Computed values

Formula & Space group & Case & Functional & Energy to give off solid Hg [eV per Hg atom] & Mass that the first step gives off as Hg [%] \\
\hline
NbAuHg₂F₆ & P3̄1m & species: Hg & vdW-DF3-opt2 & 0.2 & 24.9 \\